{"compound": "Mn2AlZn", "space_group": "P4/mmm", "method": "SOGGA", "density of states N(E) averaged over approximately E_F ± 0.4 eV [states/eV per atom]": 0.653, "spin polarization around the Fermi energy [%]": -38.05, "max. atomic spin moment m_s [μ_B]": 2.729}
{"compound": "TaVW4Mo2", "space_group": "P-4m2", "system": "neutral W vacancy (site 3 of 3), 32-atom cell", "method": "HSE06", "density of states N(E) averaged over approximately E_F ± 0.4 eV [states/eV per atom]": 0.467}
{"compound": "KNa2LaI6", "space_group": "R3, No. 146", "method": "BLYP+D3(BJ)", "ΔH_f [eV atom⁻¹]": -1.97}
{"compound": "Ac2Cd2AsPO2", "space_group": "Imma, No. 74", "method": "r2SCAN", "ρ_calc [g/cm3]": 7.793, "average nearest-neighbor distance ⟨d_NN⟩ [Å]": 2.601, "lattice parameter a [Å]": 6.072, "cell length b [Å]": 6.073, "c-axis lattice parameter [Å]": 18.88, "P–neighbour distance averaged over the 4 closest atoms [Å]": 2.703}
{"compound": "SrPt2Ge", "space_group": "P63/mmc", "system": "(10-10) surface, 7.5 Å film", "method": "HSE06", "theoretical bandgap energy [eV]": 0.00}
{"compound": "NbW4S10", "space_group": "Cm, No. 8", "system": "Va_{S} (q = 0) center (site 3 of 10), periodic cell with 30 atoms", "method": "rVV10", "density of states N(E) averaged over approximately E_F ± 0.4 eV [states/eV per atom]": 0.297}
{"compound": "MgAgCl3", "space_group": "P21/m, No. 11", "method": "HSE06", "theoretical widest DOS gap near the Fermi level E_F [eV]": 4.331, "theoretical energy gap between occupied and unoccupied states [eV]": 4.331}
{"compound": "CaNi2SiAs", "space_group": "I4mm, No. 107", "system": "(100) face, 6.0 Å thick", "method": "r2SCAN", "average nearest-neighbor distance ⟨d_NN⟩ [Å]": 2.392, "film thickness (nucleus to nucleus) [Å]": 4.449, "shortest nearest-neighbor distance [Å]": 2.156}
{"compound": "Nb5S4", "space_group": "I4/m, No. 87", "system": "(101) face, 9.3 Å thick", "method": "r2SCAN", "surface formation energy [J/m^2]": 1.51}
{"compound": "titanium orthosilicate (TiSiO4)", "space_group": "I41md, No. 109", "method": "r2SCAN", "harmonic average of the effective mass of holes over crystal directions [m_0]": 1.556, "Voigt–Reuss–Hill shear modulus [GPa]": 139.0, "isotropic Young's modulus in the Voigt–Reuss–Hill (VRH) scheme [GPa]": 354.4, "ν_VRH": 0.275, "v_L (polycrystal) [km/s]": 10.26, "isotropic aggregate V_S [km/s]": 5.716}
{"compound": "Ba4In2Te3Se5", "space_group": "P1, No. 1", "method": "r2SCAN", "ρ_calc [g/cm3]": 5.324, "average nearest-neighbor distance ⟨d_NN⟩ [Å]": 2.853, "lattice parameter a [Å]": 6.553, "cell length b [Å]": 8.062, "c-axis lattice parameter [Å]": 9.659, "avg. NN distance (Te) [Å]": 2.802}
{"compound": "TiNb14Al", "space_group": "P4/mmm, No. 123", "system": "Ti_{Nb} (q = 0) center (site 2 of 5), vs. pure elements, 32 atoms/cell", "method": "r2SCAN", "E_form [eV]": 0.12}
{"compound": "Hf3TaNi2", "space_group": "Fmm2, No. 42", "system": "Va_{Hf} (q = 0) center (next to 7 Hf, 4 Ni and 4 Ta), vs. pure elements, 36 atoms/cell", "method": "PBEsol", "E_form [eV]": 2.20}
{"compound": "PtPd2Ni4", "space_group": "R3m", "system": "Cu substituting for Ni (next to 6 Ni, 3 Pd and 3 Pt), 25% Cu", "method": "PBEsol", "lattice parameter a [Å]": 2.649, "c-axis lattice parameter [Å]": 43.67, "average of the 12 shortest interatomic distances from the doping site [Å]": 2.641, "relative change in volume per atom [%]": 0.926}
{"compound": "IrNiSe4", "space_group": "C2/m, No. 12", "system": "Va_{Se} (q = 0) center (next to 2 Ir and 1 Ni), periodic cell with 36 atoms", "method": "rVV10", "density of states N(E) averaged over approximately E_F ± 0.4 eV [states/eV per atom]": 0.516}
{"compound": "YVN2", "space_group": "P63/mmc, No. 194", "system": "(11-20) face, 7.7 Å thick", "method": "optPBE-vdW", "magnetization M [Bohr magnetons per atom]": 0.12}
{"compound": "NaLiBe2As2", "space_group": "P-3m1, No. 164", "method": "PBEsol", "elastic constant C13 [GPa]": 13.55, "elastic constant C33 [GPa]": 45.18, "elastic constant C44 [GPa]": 20.44, "ν_VRH": 0.196, "v_L (polycrystal) [km/s]": 5.430, "isotropic aggregate V_S [km/s]": 3.339}
{"compound": "Nb14PtSn", "space_group": "Cmmm", "system": "neutral Pt-on-Nb antisite (site 2 of 6), 32-atom cell, from the pure elements", "method": "PET-OMat-S (machine-learned potential)", "E_form [eV]": -1.44}
{"compound": "CuSn2GaO4", "space_group": "C2/m, No. 12", "system": "(100) face, 5.6 Å thick", "method": "HSE06", "theoretical bandgap energy [eV]": 3.00}
{"compound": "TlAsS2", "space_group": "P-1, No. 2", "method": "GLLB-SC", "electron effective mass m* [m_0]": 0.36}
{"compound": "Fe3Co2Pt4", "space_group": "C2/m, No. 12", "method": "r2SCAN", "lattice parameter a [Å]": 8.412, "cell length b [Å]": 3.834, "c-axis lattice parameter [Å]": 7.943, "ρ_calc [g/cm3]": 14.57, "average nearest-neighbor distance ⟨d_NN⟩ [Å]": 2.599, "angle between the a and c axes of the conventional cell [°]": 108.5}
{"compound": "V2CdCl6", "space_group": "C2/m, No. 12", "system": "two-dimensional crystal, 1-layer", "method": "HSE06", "remark": "not the ground state", "max. atomic spin moment m_s [μ_B]": 2.645}
{"compound": "Cd3Se2Te", "space_group": "Fdd2", "system": "(010) surface, 13.2 Å film", "method": "r2SCAN", "VBM depth below vacuum [eV]": 5.82}
{"compound": "Mg3VO4", "space_group": "Pm-3m, No. 221", "system": "Cr_{V} center, 1 of 4 replaced", "method": "DD-RSH-CAM", "theoretical widest DOS gap near the Fermi level E_F [eV]": 3.701, "theoretical energy gap between occupied and unoccupied states [eV]": 3.701, "M_tot per cell [μ_B]": 1, "max. atomic spin moment m_s [μ_B]": 3.713}